Calculated properties

Within DFT (r2SCAN), WAgPtNi (space group I-4m2, tetragonal) is found to have a near-Fermi-level density of states (DOS, window half-width ≈ 0.2 eV) of 0.745 states/eV per atom, an average Fermi velocity of 2.983 10⁵ m/s, a Drude plasma energy ħω_p averaged over directions of 3.862 eV, an ab-plane unscreened plasma frequency of 4.470 eV, a free-carrier plasma energy in the c direction of 2.191 eV and an orientationally averaged ρλ figure of merit of 12.14 10⁻¹⁶ Ω m².
Within DFT (r2SCAN), Rb2MgO2 (space group Ibam, orthorhombic) is found to have a ρ_calc of 3.982 g/cm^3, a mean NN distance of 2.320 Å, a length of lattice vector a of 6.291 Å, a lattice constant b of 10.97 Å, a c of 5.494 Å and a Mg-site bond length averaged over the 4 nearest neighbours of 2.004 Å.
Nb2AsP (space group R3m) was studied in DFT (r2SCAN), where its ΔHf equals -0.7 eV/atom.
BaCaAsBr (space group R-3m, rhombohedral) was studied in DFT (LDA), where its CBM effective mass equals 0.65 m0.
Within PET-OMat-S (machine-learned potential), Mg4ZnTe5 (space group I-4m2, tetragonal) is found to have a volume per atom of 34 Å³/atom.
LaBiFeAlO6 (space group R3, rhombohedral) was studied in DFT (r2SCAN) (remark: not the ground state), where its ρ_calc equals 7.541 g/cm^3, its mean NN distance equals 2.018 Å, its length of lattice vector a equals 5.501 Å, its c equals 13.28 Å and its Fe-site bond length averaged over the 6 nearest neighbours equals 2.021 Å.
Within PET-OMat-S (machine-learned potential), Mg2Ni3PdAl2 (space group I4mm, tetragonal) is found to have a volume per atom of 14 Å³/atom.
Mn3FeCo2Ni2 (space group C222, orthorhombic) was studied in DFT (PBEsol) (remark: doubtful), where its K0 equals 194 GPa.
AgNiP (space group P-6m2, hexagonal) was studied in SevenNet-0 (machine-learned potential) (remark: doubtful: it relaxed to a cell whose proportions differ from the given one's by over 8%; without LO-TO splitting), where its highest Γ-point phonon frequency equals 402 cm-1.
Within DFT (PBEsol), NaBi2TaO6 (space group R3) is found to have a G_Hill of 29.15 GPa, a Hill-averaged Young's modulus of 77.06 GPa, a second-order elastic constant C11 of 145.1 GPa, a second-order elastic constant C12 of 100.5 GPa and a second-order elastic constant C13 of 33.97 GPa.
KNa4I5 (space group R-3m) was studied in PET-MAD-S 1.6 (machine-learned potential) (remark: without LO-TO splitting), where its highest Γ-point phonon frequency equals 170 cm-1.
Within DFT (r2SCAN), V8Pd (space group I4/mmm) (remark: without LO-TO splitting) is found to have a highest Γ-point phonon frequency of 332 cm-1.
InGa2Al (space group R-3m, rhombohedral) was studied in mBEEF, where its theoretical band gap equals 0.0 eV.
Within optB88-vdW, Co2Ir (space group P-6m2, hexagonal) (remark: not the ground state) is found to have a near-Fermi-level density of states (DOS, window half-width ≈ 0.2 eV) of 1.409 states/eV per atom, a spin polarisation of the electronic states near the Fermi level of 1.62 % and a largest local magnetic moment (spin contribution) of 1.660 Bohr magnetons.
Within DFT (r2SCAN), CsRbKBi (space group F-43m) is found to have a theoretical minimum vertical band gap of 0.922 eV.
Within rVV10, ZnGa2SnO6 (space group P-3m1, trigonal) (remark: doubtful: two programs disagree under rVV10) is found to have a second-order elastic constant C33 of 65.44 GPa.
Within PBEsol+DMFT, Ti2VMo2 (space group R-3m, rhombohedral) is found to have a maximum dynamically screened moment of a d shell in the paramagnetic state of 0.243 Bohr magnetons, a largest instantaneous d-shell magnetic moment of 1.909 Bohr magnetons and a quasiparticle mass enhancement of 1.196.
Within hybrid DFT (HSE06), YFeB2O6 (space group R-3, rhombohedral) (remark: not the ground state; without LO-TO splitting) is found to have a highest Γ-point phonon frequency of 1258 cm-1.
Within DFT (PBEsol), CuSn2GaO4 (space group C2/m, monoclinic) (under uniaxial strain of +1% in the [001] direction) is found to have a theoretical band gap of 0.8 eV.
TaMoIr2 (space group Pmmm, orthorhombic) was studied in DFT (PBEsol), where its near-Fermi-level density of states (DOS, window half-width ≈ 0.2 eV) equals 0.768 states/eV per atom, its average Fermi velocity equals 5.276 10⁵ m/s, its G_Hill equals 156.8 GPa, its Hill-averaged Young's modulus equals 404.0 GPa, its Drude plasma energy ħω_p averaged over directions equals 7.387 eV and its orientationally averaged ρλ figure of merit equals 6.431 10⁻¹⁶ Ω m².
Zr2SSe3 (space group P-1) was studied in r²SCAN+rVV10, where its ΔHf equals -1.6 eV/atom.
high-pressure clinoenstatite (magnesium metasilicate) (space group C2/c, monoclinic) (under 4 GPa pressure) was studied in hybrid DFT (HSE06), where its longest Mg bond length in the first coordination shell equals 2.271 Å and its volumetric strain equals -3.463 %.
MoW3O12 (space group Pm, monoclinic) (biaxially strained by +0.8% in the (001) plane) was studied in hybrid DFT (HSE06), where its volume per atom equals 14 Å³/atom.
HfTiSn4 (space group I422, tetragonal) was studied in hybrid DFT (HSE06), where its theoretical band gap equals 0.0 eV.
Within N12, Ga4B2As3Sb3 (space group P3m1, trigonal) is found to have a K0 of 66 GPa.
Within PET-OMat-S (machine-learned potential), Sr2Zn3 (space group P-3m1, trigonal) is found to have a second-order elastic constant C44 of 7.62 GPa, an isotropic Poisson ratio (VRH) of 0.352, a longitudinal acoustic velocity (polycrystalline average) of 2.949 km s⁻¹, a polycrystalline transverse sound velocity of 1.408 km s⁻¹ and a ΘD (elastic) of 151.3 K.
Te2Se (space group P63mc) (at 6 GPa) was studied in HSE06+D3(BJ) (remark: doubtful: the gap is so narrow that the bands may be crossed or inverted), where its theoretical minimum vertical band gap equals 0.284 eV.
Within DFT (r2SCAN), Hf2N2S (space group Immm) (on the lattice of Hf2N2Se) is found to have a theoretical band gap of 2.6 eV.
Within DFT (r2SCAN), CdZn6O7 (space group R3m) is found to have a ΔHf of -1.5 eV/atom.
Within hybrid DFT (HSE06), InAl4P5 (space group Cm) is found to have a ΔHf of -0.6 eV/atom.
CdBi2HfO6 (space group R3, rhombohedral) was studied in DFT (LDA) (remark: doubtful), where its hole effective mass (harmonic mean over directions) equals 1.705 m0.
Within PET-MAD-S 1.6 (machine-learned potential), Ga3AlP4 (space group R3m) (-1.6% uniaxial strain along [0001]) is found to have a volume per atom of 20 Å³/atom.